compound & symmetry & case & functional & remark & result & lab value \\
\hline
Cd$_3$Mg$_2$STe$_4$ & Cm, no. 8 & - & PET-OMAD-S (machine-learned potential) & - & lowest optical-branch frequency at the BZ center (negative for an imaginary mode) 33.16 1/cm & - \\
Al$_6$As$_5$Sb & C222, no. 21 & neutral Al monovacancy (next to 4 As), 24-atom cell, from the pure elements & r2SCAN+D4 & - & formation energy 4.28 eV & - \\
GaSe$_2$ & P$\bar{1}$, no. 2 & nanosheet, 1 layer & HISS & - & conduction-band effective mass 0.30 m0 & - \\
hcp aluminum(10$\bar{1}$1) & P6$_3$/mmc, no. 194 & 15.3 Å film & HSEsol & doubtful: it includes the strain energy of another functional's geometry & specific surface energy 0.98 J m⁻² & Al (fcc, Fm-3m): mean surface energy = 1.14 J/m² \\
CuAl2Se4 & I-42m & (101) surface, 9.5 Å film & optB86b-vdW & doubtful: it includes the strain energy of another functional's geometry & specific surface energy 0.74 J m⁻² & - \\
BaPdIn & C2/m & (010) surface, 7.1 Å film & DFT (PBEsol) & - & specific surface energy 0.82 J m⁻² & - \\
Fe6Co & R-3m & (0001) surface, 17.0 Å film & r2SCAN meta-GGA & - & magnetic moment per atom 2.53 μB/atom & - \\
Mg$_3$Rb$_2$GeP$_4$ & C222, no. 21 & substitutional C impurity at the P site, 1 in 16 & DFT (PBEsol) & - & total spin moment per cell 1 μ_B; maximum atom-resolved spin moment 0.395 μ_B & - \\
Ti$_4$O$_5$ & I4/m, no. 87 & substitutional H impurity at the O site (4-fold site), 1 in 20 & r2SCAN+D3(BJ) & - & electronic DOS in a window of about ±0.4 eV centered on the Fermi energy 0.474 states/eV per atom & - \\
ordered ZrS$_{1.5}$Se$_{0.5}$ & - & substitutional Cl impurity at the S site (site 1 of 3) in a sheet, 1 in 18 & DFT (PBEsol) & doubtful & substitutional energy -0.52 eV & - \\
Al$_2$Zn$_2$Ca & P4/nmm, no. 129 & - & r2SCAN+D3(BJ) & - & calculated bandgap 0.00 eV & - \\
InMgLiO$_3$(0 1 0) & Imm2, no. 44 & 10.7 Å film & PBEsol+D3(BJ) & - & calculated lowest direct bandgap 2.356 eV & - \\
LiYF4 & I41/a & (001) surface, 8.0 Å film & HISS & - & electron affinity 1.23 eV & - \\
Sn$_2$Ge$_6$Se$_7$Te & Pm, no. 6 & neutral Se monovacancy (site 4 of 7), 32-atom cell & HSE06 hybrid DFT & - & calculated width of the largest electronic gap close to E$_F$ 0.487 eV; calculated energy gap between occupied and unoccupied states 0.487 eV & - \\
Ta4W3Mo4 & C2/m & neutral W vacancy (next to 3 Mo, 3 Ta and 2 W), 44-atom cell, from the pure elements & r2SCAN meta-GGA & - & formation energy 4.21 eV & - \\
AlPt$_3$ & P4/mbm, no. 127 & substitutional In impurity at the Al site, 1 in 8 & DFT (PBEsol) & - & electronic DOS in a window of about ±0.4 eV centered on the Fermi energy 0.569 states/eV per atom & - \\
AlAu$_6$La$_2$(11$\bar{2}$0) & P$\bar{3}$m1, no. 164 & 6.3 Å film & WC & - & electronic DOS in a window of about ±0.2 eV centered on the Fermi energy 0.490 states/eV per atom & - \\
Cd$_2$PdK$_2$Cl$_8$ & C2/m, no. 12 & - & HSE06 hybrid DFT & - & calculated bandgap 3.41 eV & - \\
FeTaB(10$\bar{1}$0) & P$\bar{6}$2m, no. 189 & 15.3 Å film & r2SCAN meta-GGA & - & magnetic moment per atom 0.25 μB/atom & - \\
FeHf$_2$Si$_2$ & C2/m, no. 12 & substitutional Al impurity at the Si site (next to 1 Fe, 7 Hf and 1 Si), 1 in 12 & DFT (PBEsol) & - & substitutional energy 1.32 eV & - \\
SnBa$_4$Si$_2$Ge$_9$ & Cm, no. 8 & - & HSE12s & - & calculated bandgap 0.00 eV & - \\
B$_{3}$KO$_{6}$Zn & P-1 & neutral $\mathrm{V_{O}}$ (site 6 of 6), 44-atom cell & r2SCAN0 & - & calculated width of the largest electronic gap close to E$_F$ 5.986 eV; calculated energy gap between occupied and unoccupied states 5.986 eV & - \\
InRuO$_4$ & P2/c, no. 13 & - & r2SCAN meta-GGA & not the ground state & magnetic moment per atom 0.50 μB/atom & - \\
Hf2AgZn2 & P4/mbm & (101) surface, 10.2 Å film & r2SCAN+rVV10 & - & electronic DOS in a window of about ±0.2 eV centered on the Fermi energy 0.726 states/eV per atom & - \\
TaWMo2N4 & C2 & neutral N vacancy (next to 3 Mo, 1 Ta and 2 W), 24-atom cell & r2SCAN meta-GGA & - & average outward relaxation of the first-neighbor shell around the defect -0.009 Å; maximum host-atom displacement Δr$_{max}$ 0.056 Å & - \\
In3AlSb4 & C2 & neutral Al-on-Sb antisite (next to 2 Al and 2 In), 48-atom cell & r2SCAN meta-GGA & - & average outward relaxation of the first-neighbor shell around the defect -0.142 Å; maximum host-atom displacement Δr$_{max}$ 0.230 Å & - \\
K$_8$Au$_4$P$_2$BiSb & Imm2, no. 44 & - & DFT (PBEsol) & doubtful & hole conductivity effective mass (directional harmonic mean) 1.185 m0 & - \\
ZnSr$_2$NAs(0 1 0) & P2$_1$/m, no. 11 & 4.0 Å film & MS-PBEl & doubtful: it includes the strain energy of another functional's geometry & specific surface energy 0.76 J m⁻² & - \\
ZnPdRhY(1 1 0) & F$\bar{4}$3m, no. 216 & 4.5 Å film & HSE06 hybrid DFT & - & electronic DOS in a window of about ±0.2 eV centered on the Fermi energy 0.330 states/eV per atom & - \\
Zr3GeO8 & P-43m & - & r2SCAN meta-GGA & - & formation enthalpy -3.28 eV per atom & - \\
Cu$_3$Ni$_4$Co & P2/m, no. 10 & neutral Cu-on-Co antisite defect, 32-atom cell & HSE06 hybrid DFT & - & electronic DOS in a window of about ±0.4 eV centered on the Fermi energy 0.252 states/eV per atom; spin polarisation of the electronic states near the Fermi level -16.45 %; total spin moment per cell 18.99 μ_B; maximum atom-resolved spin moment 2.282 μ_B & - \\
ZnCd$_4$S$_4$Se & R3m, no. 160 & - & DFT-LDA & - & calculated lowest direct bandgap 0.764 eV & - \\